Formula, System, Functional, Remark, Mean anion shift relative to the cation sublattice [Å], Path-averaged effective charge of an anion [e]
polar orthorhombic Hf0.5Zr0.5O2 (space group 29) with cation-site Ga at 6.25% and compensating O vacancies on 1.56% of the O sublattice, "stress-free, one quasi-random Hf15Zr15Ga2O63 cell, uniform polarization reversal with oxygen crossing the cation planes, through Pbcm", r²SCAN+rVV10, -, 0.747, -2.02
polar orthorhombic HfO2 (space group 29) with cation-site La at 6.25% and compensating O vacancies on 1.56% of the O sublattice, "stress-free, one quasi-random Hf30La2O63 cell, uniform polarization reversal with oxygen crossing the cation planes, through Pbcm", r²SCAN+rVV10, -, 0.694, -2.05
polar Pca2₁ phase of HfO2 with 12.5 cat.% Gd and 12.5 cat.% Ta, "stress-free, one quasi-random Hf24Gd4Ta4O64 cell, uniform polarization reversal through the tetragonal structure", r²SCAN+rVV10, -, 0.571, -1.96
"Al0.83Sc0.17N (wurtzite), La content 4.17% of cation sites", "stress-free, one quasi-random Al38Sc8La2N48 cell, uniform polarization reversal through the layered hexagonal structure", r²SCAN+rVV10, -, 1.154, -2.97
polar orthorhombic HfO2 (No. 29) with 6.25% of the anions replaced by N and 3.12% of the O sites vacant to balance charge, "stress-free, Hf32O58N4 cell, uniform polarization reversal through the tetragonal structure", r²SCAN+rVV10, the tetragonal structure is distorted, 0.437, -2.02
Si-doped polar orthorhombic ZrO2 (Pca2₁) with Si on 3.12% of cation sites, "stress-free, one quasi-random Zr31SiO64 cell, uniform polarization reversal through the tetragonal structure", r²SCAN+rVV10, -, 0.513, -1.96
polar orthorhombic (Pca21) ZrO2 with Sc on 6.25% of the cation sites and compensating vacancies on 1.56% of the O sites, "(111) film at +2% biaxial strain, one quasi-random Zr30Sc2O63 cell, uniform polarization reversal through the tetragonal structure", r²SCAN+rVV10, -, 0.489, -1.96
charge-compensated Gd/Sc co-doped polar orthorhombic ZrO2 (Pca2_1) with Gd on 3.12% and Sc on 3.12% of cation sites and vacancies on 1.56% of O sites, "stress-free, one quasi-random Zr30GdScO63 cell, uniform polarization reversal through the tetragonal structure", r²SCAN+rVV10, -, 0.541, -1.97
Ti-doped polar orthorhombic HfO2 (Pca2₁) with Ti on 6.25% of cation sites, "(111) film at -1% biaxial strain, one quasi-random Hf30Ti2O64 cell, uniform polarization reversal through the tetragonal structure", r²SCAN+rVV10, the tetragonal structure is distorted, 0.585, -1.96
"Al0.83Sc0.17N (wurtzite), In content 16.7% of cation sites", "stress-free, one quasi-random Al32Sc8In8N48 cell, uniform polarization reversal through the layered hexagonal structure", r²SCAN+rVV10, -, 1.188, -2.97
charge-compensated La/Al co-doped polar orthorhombic HfO2 (Pca2_1) with La on 3.12% and Al on 3.12% of cation sites and vacancies on 1.56% of O sites, "stress-free, one quasi-random Hf30LaAlO63 cell, uniform polarization reversal with oxygen crossing the cation planes, through Pbcm", r²SCAN+rVV10, -, 0.705, -2.03
polar orthorhombic HfO2 (space group 29) with cation-site Mg at 3.12% and compensating O vacancies on 1.56% of the O sublattice, "stress-free, one quasi-random Hf31MgO63 cell, uniform polarization reversal with the polar and spacer layers swapping roles", r²SCAN+rVV10, -, 0.550, -1.95
polar Pca2₁ phase of Hf0.5Zr0.5O2 with 12.5 cat.% Y and 12.5 cat.% Nb, "stress-free, one quasi-random Hf12Zr12Y4Nb4O64 cell, uniform polarization reversal with the polar and spacer layers swapping roles", r²SCAN+rVV10, -, 0.565, -1.97
polar orthorhombic ZrO2 (space group 29) with cation-site Al at 6.25% and compensating O vacancies on 1.56% of the O sublattice, "stress-free, one quasi-random Zr30Al2O63 cell, uniform polarization reversal with the polar and spacer layers swapping roles", r²SCAN+rVV10, -, 0.419, -1.98
"Pca2₁ HfO2 with Ce on 12.5% of cation sites, the dopants filling neighbouring cation planes one after another along a", "stress-free, Hf28Ce4O64 cell, uniform polarization reversal with the polar and spacer layers swapping roles", r²SCAN+rVV10, -, 0.564, -1.92
"(Li, In)-codoped w-ZnO with Li on 4.17% and In on 4.17% of cation sites", "stress-free, one quasi-random Zn44Li2In2O48 cell, uniform polarization reversal through the layered hexagonal structure", r²SCAN+rVV10, -, 1.238, -2.00
polar Pca2₁ phase of HfO2 with 3.12 cat.% Lu and 3.12 cat.% Nb, "stress-free, one quasi-random Hf30LuNbO64 cell, uniform polarization reversal with oxygen crossing the cation planes, through Pbcm", r²SCAN+rVV10, -, 0.690, -2.04
"polar orthorhombic (Pca21) HfO2 with Zr on 75% of the cation sites, with the dopants filling adjacent cation planes in turn, normal to the polar phase's b axis", "stress-free, Zr24Hf8O64 cell, uniform polarization reversal with the polar and spacer layers swapping roles", r²SCAN+rVV10, -, 0.576, -1.96
polar orthorhombic ZrO2 (space group 29) with cation-site Ba at 3.12% and compensating O vacancies on 1.56% of the O sublattice, "stress-free, one quasi-random Zr31BaO63 cell, uniform polarization reversal with oxygen crossing the cation planes, through Pbcm", r²SCAN+rVV10, -, 0.678, -2.03
Si-doped polar orthorhombic HfO2 (Pca2₁) with Si on 6.25% of cation sites, "(111) film at -2% biaxial strain, one quasi-random Hf30Si2O64 cell, uniform polarization reversal through the tetragonal structure", r²SCAN+rVV10, the tetragonal structure is distorted, 0.424, -1.93
"AlN (wurtzite), La content 8.33% of cation sites", "(0001) film at -1% biaxial strain, one quasi-random Al44La4N48 cell, uniform polarization reversal through the layered hexagonal structure", r²SCAN+rVV10, -, 1.226, -2.94
Ce-doped polar orthorhombic Hf0.5Zr0.5O2 (Pca2₁) with Ce on 6.25% of cation sites, "(111) film at -2% biaxial strain, one quasi-random Hf15Zr15Ce2O64 cell, uniform polarization reversal with oxygen crossing the cation planes, through Pbcm", r²SCAN+rVV10, -, 0.677, -2.04
polar orthorhombic ZrO2 (space group 29) with cation-site Gd at 6.25% and compensating O vacancies on 1.56% of the O sublattice, "(001) film at +2% biaxial strain, one quasi-random Zr30Gd2O63 cell, uniform polarization reversal through the tetragonal structure", r²SCAN+rVV10, "the tetragonal structure is no minimum here, so the path may pass by others", 0.483, -1.90
"(Li, Nb)-codoped w-GaN with Li on 12.5% and Nb on 12.5% of cation sites", "stress-free, one quasi-random Ga36Li6Nb6N48 cell, uniform polarization reversal through the layered hexagonal structure", r²SCAN+rVV10, -, 1.136, -2.98
HfO2 in the polar orthorhombic Pca2_1 phase, "(011) film at -3% biaxial strain, uniform polarization reversal with oxygen crossing the cation planes, through Pbcm", r²SCAN+rVV10, -, 0.654, -2.01
polar orthorhombic (Pca21) ZrO2 with Gd on 6.25% of the cation sites and F on 3.12% of the anion sites, "stress-free, one quasi-random Zr30Gd2O62F2 cell, uniform polarization reversal with the polar and spacer layers swapping roles", r²SCAN+rVV10, -, 0.553, -1.93
polar orthorhombic HfO2 (space group 29) with cation-site Ca at 3.12% and compensating O vacancies on 1.56% of the O sublattice, "(111) film at 0% biaxial strain, one quasi-random Hf31CaO63 cell, uniform polarization reversal with oxygen crossing the cation planes, through Pbcm", r²SCAN+rVV10, -, 0.694, -2.03
polar orthorhombic HfO2 (space group 29) with cation-site Mn at 3.12% and compensating O vacancies on 1.56% of the O sublattice, "stress-free, one quasi-random Hf31MnO63 cell, uniform polarization reversal through the tetragonal structure", r²SCAN+rVV10, -, 0.543, -1.95
polar Pca2₁ phase of ZrO2 with 6.25 cat.% La and 6.25 cat.% Nb, "stress-free, one quasi-random Zr28La2Nb2O64 cell, uniform polarization reversal with the polar and spacer layers swapping roles", r²SCAN+rVV10, -, 0.562, -1.98
polar orthorhombic Hf0.5Zr0.5O2 (space group 29) with cation-site Ni at 9.38% and compensating O vacancies on 4.69% of the O sublattice, "stress-free, one quasi-random Zr15Hf14Ni3O61 cell, uniform polarization reversal with oxygen crossing the cation planes, through Pbcm", r²SCAN+rVV10, -, 0.775, -2.00
charge-compensated Y/Ce co-doped polar orthorhombic ZrO2 (Pca2_1) with Y on 12.5% and Ce on 6.25% of cation sites and vacancies on 3.12% of O sites, "stress-free, one quasi-random Zr26Y4Ce2O62 cell, uniform polarization reversal through the tetragonal structure", r²SCAN+rVV10, the polar phase is strongly distorted; includes an atom's hop to another site, 0.333, -1.99
Hf0.5Zr0.5O2 in the polar orthorhombic Pca2_1 phase, "(111) film at +2% biaxial strain, one quasi-random Hf16Zr16O64 cell, uniform polarization reversal through the tetragonal structure", r²SCAN+rVV10, -, 0.530, -1.95